First-principles data

With PBE, we obtain for InAu₂Sb₃ [P3m1] (at 1.5 GPa) a volume of 30.9 Å³/atom. With PBE, we obtain for lithium arsenide [P6/mmm] a lowest optical phonon at the zone centre (negative if imaginary) of 52.27 cm⁻¹.